{"compound": "Ca3(PO4)2", "space_group": "R-3m", "system": "Li_Ca center, site 6c at 0 0 0.2, in the growth that favours it most", "method": "r²SCAN with HSE06 band edges", "remark": "further charges may be stable", "formation energy with Fermi level in mid gap [eV]": -0.80}